Compound; Space group; Case; Functional; Result
Pd3Te; I-4; -; r2SCAN, from the optical spectrum; plasma frequency of the conduction electrons 2.12 eV
Co₄Nb₉Ge; I4/mcm, no. 140; -; r2SCAN, at 300 K with vibrations; vibrationally corrected r²SCAN volume at 300 K 15.70 Å^3/atom
CdCu₂Zr; Fm-3m, no. 225; -; r2SCAN; net magnetization 0.00 Bohr magnetons per atom
InGeTe; R-3m, no. 166; -; HSE06; "HSE06 Fermi surface complexity factor for electrons 0.9; HSE06 electron effective mass along the lightest direction 0.05 m_0; effective mass m* of electrons along the axis of largest mass from the HSE06 hybrid functional 0.15 m_0; minimum vertical separation between the two lowest conduction bands near the CBM (HSE06) 1.59 eV; assured electron complexity factor (HSE06) 0.9; assured electron density-of-states effective mass (HSE06) 0.06 m_0"
Er3Pd2CuIn3; P-62m; -; linear response in r2SCAN; electron-phonon coupling constant λ 0.46
6H-Ta₂Ba₄O₉; P6₃/m, no. 176; -; HSE06; computed band-gap energy 5.60 eV
Au₄Ag₅Mg; P-1, no. 2; -; G₀W₀@r2SCAN; "G0W0 quasiparticle lifetime of electrons 2 eV above the Fermi level 14.1 fs; G0W0 electron inelastic mean free path at 2 eV 18.5 nm; G0W0 electron inelastic mean free path at 5 eV 3.8 nm; τh at 2 eV (G₀W₀) 17.8 fs; G0W0 hole inelastic mean free path at 2 eV 14.81 nm"
Mn3(BO3)2; Pnnm; -; r2SCAN+U; bulk modulus B0 133 GPa
Ta₃HfSi₂; Fmm2, no. 42; (111) face; r2SCAN; surface energy σ 2.61 J/m2
LuZn3GaO6; R3m; temperature: 300, mass of: Lu, mass: 66.0; Boltzmann equation in r2SCAN, with Lu's mass set to 66; "Tr(κph)/3 at T = 300 K from the phonon Boltzmann equation at the r2SCAN level, with one atomic species assigned a different mass 18.32 W/m-K; largest eigenvalue of κ_lat (r2SCAN, phonon BTE, T = 300 K, one element's mass altered) 22.61 W/m-K; r2SCAN BTE phonon thermal conductivity κph in the direction of poorest heat conduction at 300 K, with one element assigned a different mass 9.75 W/m-K; ratio of maximum to minimum directional lattice thermal conductivity at 300 K from the Boltzmann transport equation with r2SCAN and an altered atomic mass for one element 2.32; orientationally averaged lattice thermal conductivity κl at 300 K with monoisotopic elements and mass substitution on one species (Peierls–Boltzmann equation, r2SCAN) 19.02 W/m-K; mean phonon Γ/ω at 300 K (r2SCAN BTE, atomic mass of one species altered) 1.40 %"
CdAl4Sb4S; R3m; (11-20) surface; r2SCAN; valence band maximum below the vacuum level 5.24 eV
NbIBr₂Cl; C2/m, no. 12; (001) face; r2SCAN+rVV10; surface energy σ 0.12 J/m2
Ti₆ON; P-31c, no. 163; (0001) face; r2SCAN; surface energy σ 2.35 J/m2
Cu₃Pd₄La₂; Cmce, no. 64; (011) face; r2SCAN; work function Φ 3.38 eV
alpha-Zn2V2O7; C2/c; (11-1) surface; r2SCAN; valence band maximum below the vacuum level 7.59 eV
Ir₂Mn; Cm, no. 8; -; phonons alone in PBEsol, with the spins held in order, at 300 K; "electron mean free path due to electron-phonon scattering at 300 K 3.2 nm; resistivity due to electron-phonon scattering at 300 K 49.33 μΩ·cm"